Computed values

| Crystal | Space group | System | Functional | Remark | Result |
|---|---|---|---|---|---|
| trigonal Ge₃C | P3m1 | - | DFT (PBEsol) | - | formation energy from the elements 0.57 eV/atom |
| hexagonal K₃P(101̄1) surface | P6₃/mmc | 8.9 Å film | PBE+D3 | doubtful: it includes the strain energy of another functional's geometry | E_surf 0.36 J m-2 |
| trigonal In₃NAs₂ | P3m1 | - | PBEsol+D3 | - | N(E) within ~0.4 eV of EF 0.139 states/eV per atom |
| trigonal Ge₂InSbTe₅ | P3m1 | As incorporated on the Te sublattice (AsTe) (site 3 of 5), 1 in 20 | rVV10 | - | substitutional energy 0.49 eV |
| monoclinic Al₅InPAs₅ | Pm | - | HSEsol | doubtful: it includes the strain energy of another functional's geometry | mixing enthalpy with respect to Pm In₆PAs₅ and Pm Al₆PAs₅ 10.72 meV per atom |
| orthorhombic ZrGe₃O₈ | Immm | Bi incorporated on the Ge sublattice (BiGe) (site 2 of 2), 1 in 6 | r2SCAN meta-GGA | doubtful | total spin magnetic moment of the cell 0.250 Bohr magnetons; maximum site-projected spin moment 0.056 Bohr magnetons |
| tetragonal ZnGa₆SiN₈ | P4̄2m | neutral N vacancy defect (VN) (next to 3 Ga and 1 Si), 32-atom cell | PBE+D3 | doubtful | total spin magnetic moment of the cell 0.359 Bohr magnetons; maximum site-projected spin moment 0.076 Bohr magnetons |
| Ta₃Te₄S₂ | - | nanosheet | DFT-LDA | - | N(E) within ~0.4 eV of EF 0.525 states/eV per atom |
| rhombohedral CdSiN₂(112̄0) surface | R3m | 4.7 Å film | DFT (PBEsol) | - | electron affinity χ 4.66 eV |
| Au | - | (111) surface slab, about 7 Å thick | DFT-LDA | - | computed bandgap energy 0.00 eV |
| orthorhombic SnGeSi₄ | Imm2 | - | GLLB-SC | - | CBM effective mass 0.29 m_0 |
| monoclinic TiS₃ | P2₁/m | - | PBE+D3(BJ) | - | shear modulus (VRH average) 28.26 GPa; E_VRH 70.51 GPa; Poisson's ratio (Hill) 0.248 |